amorphous As2Se3, reaction As-Se + H2O → As-OH + H-Se of one molecule with one As-Se bond, at one 2.4 Å bond picked for a low transition state and for a low product, with the attacked As bonded to 3 Se, and the leaving Se to 2 As at an angle of 86° to the bond, with the molecule beside it, before it reacts
functional: r²SCAN+rVV10
remark: a learned potential made the glass
r(As_attacked–Se_leaving): 2.57 angstrom
distance between the attacked As and the O of the molecule: 2.02 angstrom
separation of the migrating hydrogen from the molecule-derived oxygen: 1.00 angstrom
Se···H distance (leaving atom to transferred atom): 2.66 angstrom